When ReWSeTe3 (space group P3m1) is calculated with rev-vdW-DF2, the density of states within about 0.4 eV of the Fermi level is 0.567 states/eV per atom.
When Cu2ZnGeS4 (space group Ama2) (on the lattice of Cu2ZnSnS4) is calculated with v2-sregTM, the density of states within about 0.4 eV of the Fermi level is 0.333 states/eV per atom.
When L12 Ni3Ge (space group Pm-3m) (under an applied pressure of 9 GPa) is calculated with MS-B86bl, the density of states within about 0.4 eV of the Fermi level is 0.598 states/eV per atom.
When intermetallic Rh4NiAgAl6 (space group C2/m) is calculated with r2SCAN meta-GGA, the density of states within about 0.4 eV of the Fermi level is 0.383 states/eV per atom, the shear modulus (Hill average) is 59.59 GPa, the Young's modulus (Hill average) is 161.4 GPa, the Poisson's ratio (Hill average) is 0.354, the longitudinal speed of sound in a polycrystal is 5.893 km/s and the transverse speed of sound in a polycrystal is 2.799 km/s.
We ran DFT (PBEsol) on titanium cobalt nickel silicide (Ti4CoNi3Si4) (space group Pm) (-3% axial strain in the [010] direction) and found that its density of states within about 0.4 eV of the Fermi level is 0.627 states/eV per atom, its energy relative to the unstrained cell is 6.673 meV/atom and its uniaxial stress, positive in tension is -5.234 GPa.
We ran LDA+U on calcium cobalt germanide (CaCo2Ge2) (space group I4/mmm) and found that its density of states within about 0.4 eV of the Fermi level is 0.565 states/eV per atom.
When cobalt silicide (Co5Si) (space group Cmmm) (spin polarisation off) is calculated with AM05, the density of states within about 0.4 eV of the Fermi level is 1.669 states/eV per atom.
We ran r2SCAN meta-GGA on W2Mo4AlGa (space group P-1) (P-1 order) and found that its density of states within about 0.4 eV of the Fermi level is 0.416 states/eV per atom and its energy relative to the Pmmm order is -0.715 meV/atom.
When intermetallic Y4CoRhPd (space group P2/m) is calculated with DFT-LDA, the density of states within about 0.4 eV of the Fermi level is 0.625 states/eV per atom.
We ran r2SCAN+rVV10 on titanium cobalt rhodium silicide (TiCoRhSi) (space group Cmmm) (-1% equibiaxial strain in (001)) and found that its density of states within about 0.4 eV of the Fermi level is 0.615 states/eV per atom.
We ran DFT-LDA on intermetallic Nb7Ni (space group R-3m) and found that its density of states within about 0.4 eV of the Fermi level is 0.995 states/eV per atom.
We ran DFT-LDA on AgCrTeF2 (space group P4/mmm) (spins parallel) and found that its density of states within about 0.4 eV of the Fermi level is 0.328 states/eV per atom, its spin polarisation near the Fermi level is 67.08 % and its largest spin moment on one atom is 2.663 μB.